Simulation summary

Within TPSS, monoclinic SnPdCu2 (P21/m, No. 11) (+1% biaxial strain parallel to (001), zero out-of-plane strain) is found to have a density of states within about 0.2 eV of the Fermi energy of 0.358 states/eV per atom. Within LDA, triclinic PbAgF6 (P-1, No. 2) (remark: doubtful: it relaxed to a cell whose proportions differ from the given one's by over 8%) is found to have a density of states within about 0.2 eV of the Fermi energy of 0.776 states/eV per atom. Within MS2, tetragonal SnRh2Ir (I4/mmm, No. 139) (under uniaxial strain of +1.2% in the [001] direction) is found to have a density of states within about 0.2 eV of the Fermi energy of 1.089 states/eV per atom and a mean Fermi velocity ⟨vF⟩ of 2.384 10⁵ m/s. Within PBEsol+SOC, Cu (Fm-3m) is found to have a density of states within about 0.2 eV of the Fermi energy of 0.314 states/eV per atom and a mean Fermi velocity ⟨vF⟩ of 10.70 10⁵ m/s. Ni2In-type dicobalt germanide (at a pressure of 8 GPa) was studied in WC, where its density of states within about 0.2 eV of the Fermi energy equals 1.043 states/eV per atom. Within r²SCAN, orthorhombic Ni2PbO3 (Cmmm, No. 65) is found to have a density of states within about 0.2 eV of the Fermi energy of 0.380 states/eV per atom, a spin polarization near the Fermi level of -31.67 % and a max. atomic spin moment ms of 0.612 μ_B. Within revPBE, an isolated sheet of Hf2VS6 is found to have a density of states within about 0.2 eV of the Fermi energy of 0.492 states/eV per atom, a spin polarization near the Fermi level of 97.91 % and a max. atomic spin moment ms of 1.047 μ_B. Within LAK, Ta2S5 (P2/m) (at 3 GPa) is found to have a density of states within about 0.2 eV of the Fermi energy of 0.421 states/eV per atom. Within GGA-PBEsol, tetragonal In2Mn6CN (P4/mmm, No. 123) ((001) in-plane biaxial strain of -1.5%) is found to have a density of states within about 0.2 eV of the Fermi energy of 0.783 states/eV per atom, a spin polarization near the Fermi level of -30.38 %, a max. atomic spin moment ms of 1.202 μ_B and an average in-plane normal stress (+ tensile, − compressive) of -7.995 GPa. trigonal SnBaS3 (P3m1, No. 156) was studied in PW91 (remark: doubtful), where its density of states within about 0.2 eV of the Fermi energy equals 0.266 states/eV per atom. Within GGA-PBE, orthorhombic Ti3TaSi4 (Pmmm, No. 47) ((001) in-plane biaxial strain of +4.5%) is found to have a density of states within about 0.2 eV of the Fermi energy of 0.604 states/eV per atom. TaWRu3Co3 (P4mm) (+1.5% biaxial strain in the (001) plane) was studied in r²SCAN, where its density of states within about 0.2 eV of the Fermi energy equals 0.816 states/eV per atom, its energy difference ΔE with respect to the unstrained lattice equals 7.054 meV per atom and its average in-plane normal stress (+ tensile, − compressive) equals 5.600 GPa. Within AM05, hexagonal SnAu3 (P-6m2, No. 187) (at a pressure of 10 GPa) is found to have a density of states within about 0.2 eV of the Fermi energy of 0.305 states/eV per atom and a mean Fermi velocity ⟨vF⟩ of 11.38 10⁵ m/s. trigonal Hf2SSe2Te (P3m1, No. 156) (at a pressure of 2 GPa) was studied in r2SCAN+rVV10, where its density of states within about 0.2 eV of the Fermi energy equals 0.177 states/eV per atom. Within r²SCAN, MnP-type CrP (Pnma) (+1.5% biaxial strain in the (001) plane, other dimensions held) is found to have a density of states within about 0.2 eV of the Fermi energy of 0.766 states/eV per atom, an energy difference ΔE with respect to the unstrained lattice of 7.398 meV per atom and an average in-plane normal stress (+ tensile, − compressive) of 6.435 GPa. trigonal titanium disulfide (P-3m1, No. 164) was studied in PBE+D3(BJ), where its density of states within about 0.2 eV of the Fermi energy equals 0.176 states/eV per atom and its mean Fermi velocity ⟨vF⟩ equals 3.320 10⁵ m/s.